| Formula | Space group | Method | Result |
|---|---|---|---|
| HfNb5 | Cmmm, #65 | DFT-r2SCAN | plasma frequency 6.21 eV; root-mean-square Fermi velocity 4.55 ×10⁵ m/s; resistivity–mean free path product (ρλ) 6.32 ×10⁻¹⁶ Ω m²; lowest Drude plasma frequency 5.72 eV; Drude plasma energy (maximum over directions) 7.00 eV; ρλ product along the best axis 4.92 ×10⁻¹⁶ Ω m² |
| Cs2NaRuOF5 | I4mm, #107 | DFT-r2SCAN | net magnetic moment μ 0.00 Bohr magnetons per atom |
| Sr2Cu3As4 | P-4m2 | DFT-r2SCAN | plasma frequency 2.87 eV; root-mean-square Fermi velocity 6.01 ×10⁵ m/s; resistivity–mean free path product (ρλ) 37.0 ×10⁻¹⁶ Ω m²; lowest Drude plasma frequency 2.26 eV; Drude plasma energy (maximum over directions) 3.12 eV; ρλ product along the best axis 31.5 ×10⁻¹⁶ Ω m² |
| Y2Ir3Ge4 | Cmce, #64 | DFT-r2SCAN | plasma frequency 3.27 eV; root-mean-square Fermi velocity 4.49 ×10⁵ m/s; resistivity–mean free path product (ρλ) 23.3 ×10⁻¹⁶ Ω m²; lowest Drude plasma frequency 2.94 eV; Drude plasma energy (maximum over directions) 3.75 eV; ρλ product along the best axis 18.8 ×10⁻¹⁶ Ω m² |